compound	symmetry	theory	remark	magnetic moment [μB per atom]
tetragonal ordered Hf0.5Zr0.5TiSb	I4mm	r²SCAN	the magnetic order is undecided	0.00
orthorhombic PbGeS2	Pmc2_1	r2SCAN+rVV10	-	0.00
hexagonal BaSn3O4	P-62c	HSE	-	0.00
tetragonal Y5Ir4Ge10	P4/mbm	r²SCAN	-	0.00